Simulation summary

Crystal	Space group	System	Theory	Result	experiment
indium gallium selenide InGaSe$_2$	-	nanosheet, uniaxial strain ε$_{xx}$ = +2%, x ∥ shortest lattice vector	HSE06@PBE	calculated band-gap energy 2.3 eV	-
Sn$_2$GeSeTe$_2$	P3m1, #156	-	PET-OMat-S (machine-learned potential)	formation energy -0.3 eV per atom	-
1T-palladium ditelluride	-	external pressure of 6 GPa	GGA-PBEsol	lattice parameter a 3.966 Å; c-axis lattice parameter 4.905 Å; theoretical density 8.988 g/cc; nearest-neighbor distance averaged over all atoms 2.662 Å; shortest Pd–neighbor distance in the first coordination shell 2.662 Å; maximum first-shell Pd–neighbour separation r$_{max}$ 2.662 Å	PdTe2 (CdI2 type, P-3m1) at ambient pressure: a = 4.04 Å, density 8.29 g/cm³ (polycrystal)
tantalum nickel silicide Ta$_3$NiSi$_4$	Pm, #6	-	PET-OMat-S (machine-learned potential)	lowest Γ-point phonon frequency excluding acoustic modes (imaginary reported as negative) 95.22 1/cm	-